Computed values

| formula | system | functional | remark | result |
|---|---|---|---|---|
| monoclinic HfO2(001) on amorphous SiO2 | O vacancy (charge +2; 6.2 Å into the amorphous SiO2 from the interface; nearest its centre are O at 2.1 Å, O at 2.1 Å and O at 2.2 Å) in a stack | PBEsol on HSE06 geometries | atoms' shifts narrowly missed their lab check; one small model of the interface; includes a wider rearrangement of the stack; not converged with the cell's size | initial-state O 1s BE shift due to the defect for the atom with the lower of 2 distinct values 2.1 Å from its center 0.40 eV; initial-state contribution to the defect-induced O 1s binding-energy shift ΔEB of an individual atom 2.1 Å from the defect center (algebraically higher of 2 distinct shifts at that distance) 1.35 eV; defect-induced initial-state ΔEB(O 1s) for one atom at a distance of 2.2 Å from the defect center 0.53 eV; initial-state Si 2p BE shift due to the defect for the atom with the lower of 2 distinct values 2.3 Å from its center 0.61 eV; initial-state contribution to the defect-induced Si 2p binding-energy shift ΔEB of an individual atom 2.3 Å from the defect center (algebraically higher of 2 distinct shifts at that distance) 1.78 eV; defect-induced initial-state ΔEB(O 1s) for one atom at a distance of 2.4 Å from the defect center 1.26 eV |
| hydroxylated (101) face of α-cristobalite (SiO2) bearing 4.9 Q³ silanols per nm² | etch step (*O)3SiF + H2O(g) → (*O)2SiF(OH) + *OH (H2O breaking the Si-O back bond; biaxially strained by -4%), 1.50 nm² cell | transition-state theory on HSE06-D3(BJ)//r2SCAN+rVV10 | r2SCAN+rVV10 missed its lab check on barriers | log₁₀[r(1 Torr, 25 °C)/s⁻¹] for reaction from the gas phase (r per free site) -18.9; log₁₀[r(1 Torr, 250 °C)/s⁻¹] for reaction from the gas phase (r per free site) -10.0; log₁₀[r(1 Torr, 600 °C)/s⁻¹] for reaction from the gas phase (r per free site) -5.1; log10 of the forward rate constant (s⁻¹) at 25 °C, starting from the adsorbed reactant -18.7; log10 of the forward rate constant (s⁻¹) at 250 °C, starting from the adsorbed reactant -5.6; log10 of the forward rate constant (s⁻¹) at 600 °C, starting from the adsorbed reactant 1.3 |
| β-SiC | F-for-C substitution, charge +2, 1 unpaired electron, no free-carrier scattering, 1e20 defects/cm³ | HSE06 (partly with r2SCAN force constants) + T-matrix and Boltzmann transport | the same calculation in r2SCAN missed its lab check on dopants that give free carriers; the defect's scattering is probably a little low; leaves out scattering by the defect's spin or reorientation; may not be converged in the phonon mesh; from a small supercell, whose images affect the defect strongly; rough, as an atom is too loosely held to be harmonic | kL (T = 300 K, boundary scattering length 20 nm) 30.3 W/m·K; kL (T = 300 K, boundary scattering length 100 nm) 65.4 W/m·K; kL (T = 300 K, boundary scattering length 1000 nm) 105 W/m·K |
| interstitial O near the Si2N2O/Si(001) interface | 1.8 Å into the Si from interface 2, bonded to 2 Si at charge 0, bonded to 2 Si at charge -2 | HSE | one site in one model; shallow levels aren't counted | stable defect charge state q from VBM to CBM of Si 0.00 e |